First-principles data

compound  case  theory  remark  result
amorphous Al2O3 with 7.2 OH per nm²  C atom (bonded to 3 H and C; one of 4 alike) of intact adsorbed Si(OEt)4, coverage 0.45 per nm²  PBEsol ΔSCF on r2SCAN+rVV10 geometries  its lab check passed, but had no case like this; one small patch, and a learned potential made the glass; the surface is metastable, as it has a lower form  C 1s BE (vs. E_vac of the adsorbate-free surface, one-point calibration to experiment) 290.46 eV
(101) surface of α-cristobalite SiO2 with a single-silanol density of 4.9 nm⁻²  C atom (in C10H24N3O3W; bonded to N and 3 C; one of 2 alike) of the adsorbed product of the step O-W(NtBu)2(NMe2)* + O3 → O-W(NtBu)2(NMeCH2-OOOH)* (earlier: W(NtBu)2(NMe2)2 binds at O-H and loses NMe2 as HNMe2), 0.61 nm⁻² coverage  HSE06 ΔSCF on r2SCAN+rVV10 geometries  its lab check passed, but had no case like this; the product may have lower forms  C 1s BE (vs. E_vac of the adsorbate-free surface, one-point calibration to experiment) 291.44 eV
aminated monoclinic HfO2(001), with 3.8 bridging NH2 and 3.8 bridging OH per nm²  C atom (bonded to H and 2 C; one of 3 alike) of intact adsorbed pyridine, coverage 0.95 per nm²  r2SCAN ΔSCF on r2SCAN+rVV10 geometries  its lab check passed, but had no case like this; the surface is metastable, as it has a lower form; less sure, as electrons probably drifted into a level that the hole pulls down  C 1s BE (vs. E_vac of the adsorbate-free surface, one-point calibration to experiment) 290.30 eV
hydroxylated anatase TiO2(001), with 4.7 terminal OH per nm²  C atom (in C9H24N3Ti; bonded to 3 H and N; one of 3 alike) of the adsorbed product of the step O-H* + Ti(NEtMe)4 → O-Ti(NEtMe)3* + HNEtMe, coverage 0.78 per nm²  PBEsol ΔSCF on r2SCAN+rVV10 geometries  its lab check passed, but had no case like this; the real surface's full reconstruction is left out; the product may have lower forms  C 1s BE (vs. E_vac of the adsorbate-free surface, one-point calibration to experiment) 290.38 eV
clean (10-10) surface of β-Si3N4  C atom (in CH3; bonded to 3 H, and to Si of the surface; one of 2 alike) of reacted AlMe3 (split into CH3Al (on N) and 2 × CH3 (on Si)), 0.76 nm⁻² coverage  r2SCAN ΔSCF on r2SCAN+rVV10 geometries  its lab check passed, but had no case like this; other products may be lower  C 1s BE (vs. E_vac of the adsorbate-free surface, one-point calibration to experiment) 290.11 eV
uncovered (110) face of copper  C atom (in C2H5; bonded to 3 H and C) of the adsorbed product of the step ZnEt2 → ZnEt* + Et*, 0.93 nm⁻² coverage  PBEsol ΔSCF on r2SCAN+rVV10 geometries  its lab check passed, but had no case like this; the product may have lower forms  C 1s binding energy (referenced to the Fermi level, calibrated to one measured line) 284.14 eV